Computed values

non-crystalline InGaZnO$_4$ carrying 6.9 OH per nm² of surface, C atom (in CH3O; bonded to 3 H and O) of reacted MeOH (split into CH3O (on Ga) and H (on O)), coverage 0.86 per nm² | r2SCAN ΔSCF on r2SCAN+rVV10 geometries (remark: not checked against measurements; one small patch, and a learned potential made the glass; the surface is metastable, as it has a lower form; other products may be lower) | core-level C 1s binding-energy shift (relative to C bonded to 3 H and O in gaseous MeOH): -1.49 eV | initial-state part of the C 1s shift (relative to C bonded to 3 H and O in gaseous MeOH): -0.12 eV | final-state (screening) part of the C 1s shift (relative to C bonded to 3 H and O in gaseous MeOH): -1.37 eV
adsorbed N atom on amorphous HfO$_2$ (6.7 OH/nm²), coverage 0.84 per nm² | r2SCAN+rVV10 (remark: one small patch, and a learned potential made the glass; a bond of the surface opens) | net Bader charge on the adsorbate: -0.54 e | vacuum level shift on adsorption: 0.14 eV | magnitude of the adsorbate's Hirshfeld spin moment: 0.61 μB